trigonal Ga3 Mg3 Pd1 Pt2 (P31m), neutral Pt vacancy, supercell of 27 atoms
functional: rVV10
D(E) averaged from about 0.4 eV below to about 0.4 eV above EF: 0.342 states/eV per atom

monoclinic Fe7 Mn1 Ni2 Pd6 (C2)
functional: HSE06
net spin moment: 1.86 Bohr magnetons per atom

rhombohedral Lu1 O3 Y1 (R3c), (112̄0) slab, 5.7 Å thin film
functional: HSEsol
calculated min. direct gap: 4.896 eV

monoclinic Cu1 Ir1 S2 (C2/m)
functional: r2SCAN
heat of formation: -0.36 eV per atom

orthorhombic ordered In₀.₅Ga₀.₅As (Cmmm)
functional: HSE12s+SOC
remark: doubtful: it includes the strain energy of another functional's geometry
ΔH_mix relative to InAs (P42/mnm) and GaAs (P42/mnm): 13.97 meV per atom

tetragonal ordered Ba₁.₅Ca₀.₅Mg (P4/mmm)
functional: PET-OMat-S (machine-learned potential)
bulk modulus B: 12 GPa

tetragonal Co2 Fe3 Rh1 (P4/mmm), neutral Rh vacancy, supercell of 24 atoms
functional: PBEsol+DMFT
largest long-lived d-shell local moment in the paramagnetic state: 2.651 μB
max. d-shell μ_inst: 2.849 μB

monoclinic Ba1 Ni2 P3 (P2₁/c)
functional: PET-OMat-S (machine-learned potential)
GH: 32.12 GPa
Young's modulus (Voigt–Reuss–Hill average): 84.34 GPa
Γ-point frequency of the computational cell's topmost phonon branch: 432.2 1/cm
polycrystalline Poisson's ratio ν (Hill average): 0.313
speed of sound (longitudinal, polycrystalline): 4.971 km s⁻¹
shear sound speed (polycrystalline): 2.593 km s⁻¹